CH3 on S's site in free-standing monolayer 2H-MoS2 by rev-vdW-DF2 (remark: the same atoms are lower as another defect; not checked against measurements) → formation energy when neutral (from graphite, H2 gas and α-S) 3.11 eV
Pd substituting for Se in free-standing monolayer 2H-WSe<sub>2</sub> by HSE06 (remark: a hybrid suits the metal reservoir poorly; not checked against measurements) → formation energy when neutral (from fcc Pd and solid Se) 2.27 eV
C on S's site in free-standing monolayer WS2 (2H) under 4% biaxial tension by HSE06 (remark: not checked against measurements) → formation energy when neutral (from graphite and α-S) 3.90 eV
Au on Mo's site in free-standing monolayer 2H-MoTe2 by HSE06 (remark: a lower bound, as the guest's own compounds aren't counted; not checked against measurements) → formation energy when neutral (Mo-rich, with Au from fcc Au) 3.50 eV, formation energy when neutral (Te-rich, with Au from fcc Au) 2.50 eV
Ta on Mo's site beside an adatom of H in free-standing monolayer 2H-MoSe2 by r2SCAN+rVV10 (remark: the same atoms are lower as another defect; not checked against measurements) → formation energy when neutral (from bcc Ta, H2 gas and bcc Mo) 0.19 eV